Q: What does optB88-vdW give for Sc5Sb (Cmmm, orthorhombic)?
A: The D(E) averaged from about 0.2 eV below to about 0.2 eV above EF is 1.664 states/eV per atom.

Task: estimate the DFT-r2SCAN result for WTi2 (P-1, triclinic).
Answer: D(E) averaged from about 0.2 eV below to about 0.2 eV above EF 1.200 states/eV per atom

Task: estimate the rev-vdW-DF2 result for PbMoSe3Te (Pm, monoclinic).
Answer: D(E) averaged from about 0.2 eV below to about 0.2 eV above EF 0.670 states/eV per atom

Task: estimate the DFT-r2SCAN result for NpAl3 (Pm-3m, cubic) (remark: not the ground state).
Answer: D(E) averaged from about 0.2 eV below to about 0.2 eV above EF 1.010 states/eV per atom, mean magnitude of the group velocity on the Fermi surface 2.556 10⁵ m/s, spin polarization near the Fermi level 59.61 % and highest spin moment of any atom 3.411 μB
Experimentally, NpAl3 (Pm-3m) has an ordered moment of 1.2 μB (AuCu3 type, for Np, neutron diffraction or Mössbauer).

Task: estimate the vdW-DF-cx result for BaMn2NP (Cmcm, orthorhombic) (remark: not the ground state).
Answer: D(E) averaged from about 0.2 eV below to about 0.2 eV above EF 0.765 states/eV per atom, spin polarization near the Fermi level -27.37 % and highest spin moment of any atom 1.208 μB

Q: What does HSEsol give for CrRuFe2P4 (Pm)?
A: The D(E) averaged from about 0.2 eV below to about 0.2 eV above EF is 0.146 states/eV per atom, the spin polarization near the Fermi level is -41.38 % and the highest spin moment of any atom is 2.445 μB.

Task: estimate the DFT-PBEsol result for CoTiN2 (P3m1, trigonal).
Answer: D(E) averaged from about 0.2 eV below to about 0.2 eV above EF 0.508 states/eV per atom, mean magnitude of the group velocity on the Fermi surface 3.042 10⁵ m/s, Voigt–Reuss–Hill shear modulus 99.74 GPa, Young's modulus E in the Hill approximation 265.7 GPa, elastic tensor component C11 429.1 GPa and elastic tensor component C12 186.7 GPa

Task: estimate the TPSS result for CoMn (P3m1, trigonal) (under biaxial strain of +2.4% in the (10-10) plane).
Answer: D(E) averaged from about 0.2 eV below to about 0.2 eV above EF 1.139 states/eV per atom, mean magnitude of the group velocity on the Fermi surface 2.750 10⁵ m/s, spin polarization near the Fermi level -18.65 % and highest spin moment of any atom 1.610 μB

Task: estimate the r²SCAN+D3(BJ) result for SnPt2SSe5 (P3m1, trigonal) (+3% biaxial strain parallel to (0001), zero out-of-plane strain).
Answer: D(E) averaged from about 0.2 eV below to about 0.2 eV above EF 0.104 states/eV per atom, strain energy 23.59 meV/atom and mean in-plane normal stress in the tension-positive convention 5.350 GPa

Q: What does DFT-r2SCAN give for InSbSTe2 (Imm2, orthorhombic) (lattice parameters set to BiSbSTe2 values)?
A: The D(E) averaged from about 0.2 eV below to about 0.2 eV above EF is 0.449 states/eV per atom.

Q: What does HSE06+D3(BJ) give for HfZrSe2Te2 (C2/m)?
A: The D(E) averaged from about 0.2 eV below to about 0.2 eV above EF is 0.088 states/eV per atom.

Task: estimate the DFT-r2SCAN result for CaRhN (P42/mmc).
Answer: D(E) averaged from about 0.2 eV below to about 0.2 eV above EF 0.419 states/eV per atom

Task: estimate the TASK result for GeBiTe3 (P21/m).
Answer: D(E) averaged from about 0.2 eV below to about 0.2 eV above EF 0.445 states/eV per atom

Q: What does MS0 give for Cs2NaVI6 (P-3m1, trigonal) (+4.5% shear, axes [1-100] and [0001]) (remark: doubtful: the average over energy may be far from the value at the Fermi level itself, and can even change the other way)?
A: The D(E) averaged from about 0.2 eV below to about 0.2 eV above EF is 0.527 states/eV per atom.

Q: What does DFT-r2SCAN give for Ag2Cu3 (R-3m, rhombohedral) (lattice parameters set to Rh2Cu3 values)?
A: The D(E) averaged from about 0.2 eV below to about 0.2 eV above EF is 0.261 states/eV per atom, the Voigt–Reuss–Hill shear modulus is 57.31 GPa, the Young's modulus E in the Hill approximation is 158.3 GPa, the elastic tensor component C11 is 331.4 GPa, the elastic tensor component C12 is 188.1 GPa and the elastic tensor component C13 is 156.3 GPa.

Q: What does DFT-r2SCAN give for LaGaPBi (C2221, orthorhombic) (remark: doubtful)?
A: The D(E) averaged from about 0.2 eV below to about 0.2 eV above EF is 0.032 states/eV per atom.